Simulation summary

formula & symmetry & case & functional & remark & result \\
\hline
bare W(110) & - & reaction [C2H3O2]* + Mo(cht)(CO)3 → [C2H3O2]Mo(cht)(CO)2* + CO (Mo(cht)(CO)3 = tricarbonyl(cycloheptatriene)molybdenum) at a full inhibitor layer of acetic acid (bound by AcOH → C2H3O2* + ½ H2; 7.4 per nm²), less one molecule per cell,, 1.48 nm² cell, gas at 10 Pa & transition-state theory on rev-vdW-DF2//r2SCAN+rVV10 & not checked against measurements; a lower path may exist; from a constrained structure, not a true saddle; with estimated vibrations & log10 of the rate constant from the adsorbed state in s⁻¹ at 250 °C -11.5 \\
Al3Y & P6_3/mmc & off-center Cl on the Y site & PBEsol + defect scattering theory & not checked against measurements; another form has nearly the same energy & direction-averaged residual resistivity per atomic percent in the dilute limit 45.4 μΩ cm per at.% \\
Rh(cod)Cp adsorbed on Rh(211) & - & cod: 1,5-cyclooctadiene & rev-vdW-DF2 & - & vibrational zero-point energy change accompanying adsorption -0.17 eV; Bader charge on the adsorbate (net) -0.20 e; ΔΦ upon adsorption (1 adsorbate per 1.78 nm²) -0.88 eV; highest harmonic vibrational frequency of the adsorbate 3045 cm⁻¹ \\
wz-Al0.75Sc0.25N with a cation-site Y concentration of 16.7% & - & (0001) growth plane, +1% biaxial strain, disorder represented by a single quasi-random Al28Sc12Y8N48 supercell & DFT (LDA) & the same calculation in r2SCAN+rVV10 missed its lab check & electromechanical coupling coefficient k_t² 30.3 % \\
ceria (CeO2) & Fm-3m & C1 (fluorite) structure, fully relaxed tensile deformation in the [110] direction & DFT-r2SCAN & - & deformation energy ΔE at 1% strain in tension 0.7 meV per atom; deformation energy ΔE at 2.5% strain in tension 4.2 meV per atom; deformation energy ΔE at 5% strain in tension 15.7 meV per atom; deformation energy ΔE at 7.5% strain in tension 33.1 meV per atom; deformation energy ΔE at 10% strain in tension 55.4 meV per atom; deformation energy ΔE at 12.5% strain in tension 81.4 meV per atom \\
free-standing (011) slab of monoclinic (P21/c) ZrO2 with 12 cation layers & - & pristine surface & r2SCAN+rVV10 & the same calculation in HSE06 missed its lab check; the k-mesh can miss a band edge & mean bulk-based ionization potential (IP) of the top and bottom surfaces 6.28 eV \\
gas-phase dissociation BMe3(OH2) → BMe3 + H2O & - & - & PBE0-D3(BJ)//ωB97X-D3(BJ) & not checked against measurements & energy required to break the bond at T = 0 K 0.04 eV \\
bare RuAl(110) & - & surface Ru atom (bonded to 6 Al and 4 Ru, and to Cl of the adsorbate; level with the adsorbate-free surface's top heavy atom; one of 4 alike) beside reacted PCl3 (split into P (on Al and Ru) and 3 × Cl (on Al and Ru)), coverage 1.00 per nm² & RPBE ΔSCF on r2SCAN+rVV10 geometries & its lab check passed, but had no case like this; its calibration, in a metal, may not carry over; other products may be lower & Ru 3d5/2 core-level binding energy (CLBE, Fermi-level reference, aligned to one measured peak) 278.69 eV \\
adsorbed SiCHCH2 on Al-terminated θ-CuAl2(001) & - & - & rev-vdW-DF2 & - & shortest C–Al bond length between adsorbate and surface 2.03 Å; shortest Si–Al bond length between adsorbate and surface 2.40 Å; shortest Si–Cu bond length between adsorbate and surface 2.47 Å; longest intra-adsorbate C-H bond length 1.11 Å; d_C–C of the adsorbed species 1.53 Å; carbon–silicon bond length in the adsorbate 1.89 Å \\
reaction SnCl2Br(g) + e⁻ → SnCl2⁺(g) + Br⁻(g) + e⁻ & - & - & B2GP-PLYP-D3(BJ)//ωB97X-D3(BJ) & not checked against measurements & Eth (thermochemical, 0 K) 8.02 eV \\
dangling bond of Si3≡C• type near the Al2O3/4H-SiC(0001) interface & - & 1.0 Å into the 4H-SiC from interface 2, the C face, (000-1), of 4H-SiC against Al2O3, total charge 0, reaction: among the atoms of C• + H2, a step that breaks C-H and Al-H and forms C-H, Al-H and Al-H & RPBE & one path at one site in one model; a more direct path may be much lower; an end point may not be fully relaxed; more than one step, with one saddle converged; the same calculation in HSE06 missed its lab check & ETS relative to neutral DB + H2(g) 1.96 eV \\
interstitial H near the pseudomorphic Al0.5Ga0.5N/GaN(0001) interface & - & 2.4 Å into the Al0.5Ga0.5N from interface 1, the Ga face, (0001), of GaN against Al0.5Ga0.5N, bonded to 1 N at charge +1, bonded to 2 Al + 1 Ga at charge -1, Fermi level at the VBM of GaN, against H2 molecules & HISS & one site in one model; its depth differs with its charge; not checked against measurements & E^f (q = +1) -1.15 eV \\
amorphous phase of InGaZnO4 (270 K/ps quench) & - & O atom (bonded to 1 In, 1 Ga and 1 Zn at 1.80 to 2.13 Å), no defects, quench #2 & r2SCAN with semicore states & such values missed their lab check; a learned potential made the glass & oxygen-17 quadrupolar coupling C_Q 5.51 MHz \\
amorphous phase of In-Ga-Zn-O with 2:1:1 cation stoichiometry & - & In atom (bonded to 6 O at 2.05 to 2.51 Å), no defects, quench #2 & DFT-r2SCAN & such values missed their lab check, which had only other elements; a learned potential made the glass & ¹¹⁵In nuclear quadrupole coupling constant (C_Q) 419 MHz; ηQ 0.02 \\
free-standing (010) slab of monoclinic (P21/c) HfO2 with 6 cation layers & - & 26 Å² surface cell, 2 × (one O swapped for 2 F) on each of the top and bottom faces & r2SCAN+rVV10 & not checked against measurements & mean bond length in cation plane 1 from each surface, averaged over both sides 2.078 Å; mean bond length in cation plane 2 from each surface, averaged over both sides 2.125 Å; mean bond length in cation plane 3 from each surface, averaged over both sides 2.124 Å \\
alpha-quartz SiO2 & P3221 & B on Si's site next to Ge on Si's site, charge +1, spin 1, about C1 symmetry, nucleus: O with 1 B at 1.46 Å and 1 Si at 1.69 Å, with the most spin & DFT-HSE06 & HSE06, which gave the structure, may spread the hole too far & p-projected spin magnetization within the atom's PAW sphere 0.479 electrons \\